Ga4Al4Se7S in P3m1, No. 156 by PET-MAD-S 1.6+D3(BJ) (machine-learned potential) => lowest q = 0 optical phonon frequency ν_opt (minus sign if imaginary) 14.04 cm-1